DFT results

formula & space group & theory & result \\
\hline
LaIr$_3$O$_6$ & C2/m & HSE & calculated E$_g$^dir 3.58 eV \\
ZnC$_2$O$_4$·2H$_2$O & C2/c & r²SCAN & total magnetic moment per atom 0.00 μB per atom \\